First-principles data

With DFT-r2SCAN, we obtain for ordered Hf$_{0.5}$Zr$_{0.5}$O$_2$ (space group Pc) ((100) in-plane biaxial strain of -2%) (remark: doubtful) a hole mass (harmonic mean over directions) of 2.886 m_e.
With GLLB-SC, we obtain for ordered Cd$_{0.5}$Zn$_{0.5}$Te (space group R3m) (applied [1$\bar{1}$00]–[11$\bar{2}$0] shear of +3.38%) a hole mass (harmonic mean over directions) of 0.225 m_e.
With TPSS, we obtain for YAlO$_3$ (space group I4/mcm) (remark: doubtful) a hole mass (harmonic mean over directions) of 1.944 m_e.
With DFT-PBEsol, we obtain for ordered In$_{0.2}$Al$_{0.8}$P (space group R3m) (-3% axial strain along [0001] at fixed cross-section) a hole mass (harmonic mean over directions) of 0.375 m_e, an energy relative to the unstrained cell of 9.636 meV/atom and a uniaxial stress, positive in tension of -4.812 GPa.
Calculations on Al$_{4}$GaInAs$_{6}$ (space group C222, orthorhombic) (biaxially strained by -1.2% in the (001) plane) with DFT-r2SCAN yield a hole mass (harmonic mean over directions) of 0.237 m_e, an energy relative to the unstrained cell of 2.495 meV/atom and a mean in-plane stress, positive in tension of -1.406 GPa.
With GLLB-SC, we obtain for defect chalcopyrite ZnGa$_2$S$_4$ (+1% axial strain along [100] at fixed cross-section) a hole mass (harmonic mean over directions) of 0.513 m_e.
With DFT-PBE, we obtain for MgNiF$_4$ (space group Cmmm) (remark: doubtful) a hole mass (harmonic mean over directions) of 8.359 m_e.
With DFT-PBEsol, we obtain for ordered In$_{0.2}$Ga$_{0.8}$As (space group R3m) (under 8 GPa pressure) a hole mass (harmonic mean over directions) of 0.135 m_e.
With DFT-PBE, we obtain for Cs$_2$CO$_3$ (space group P6$_3$/mcm) a hole mass (harmonic mean over directions) of 2.101 m_e.
Calculations on Zn$_3$As$_2$O$_8$ (space group C2/c) (keeping the Zn$_3$P$_2$O$_8$ lattice) with DFT-PBE (remark: doubtful) yield a hole mass (harmonic mean over directions) of 8.989 m_e.
Calculations on GeF$_2$ (space group Pnma) ((001) in-plane biaxial strain of +0.75%) with PBE+D3(BJ) (remark: doubtful) yield a hole mass (harmonic mean over directions) of 6.327 m_e.
Calculations on Pb$_2$HfSnO$_6$ (space group P4mm) with DFT-PBEsol yield a hole mass (harmonic mean over directions) of 0.916 m_e.
With PW91, we obtain for In$_2$Sc$_5$AlN$_8$ (space group P3m1) (keeping the In$_2$Ga$_5$AlN$_8$ lattice) a hole mass (harmonic mean over directions) of 0.820 m_e.
With GLLB-SC, we obtain for HfSiO4 (space group P-421m) a hole mass (harmonic mean over directions) of 2.744 m_e.
With SCAN, we obtain for YScAlN$_3$ (space group Imm2) (under 4 GPa pressure) a hole mass (harmonic mean over directions) of 0.433 m_e.
With RPBE, we obtain for rock-salt LiCl (space group Fm-3m) (at 1.5 GPa) (remark: doubtful) a hole mass (harmonic mean over directions) of 1.153 m_e.